compound & symmetry & system & method & theoretical band gap E$_{g}$ [eV] \\
\hline
MgPbSe$_{2}$ & R$\bar{3}$m & (11$\bar{2}$0) face, 8.1 Å film & WC & 1.72 \\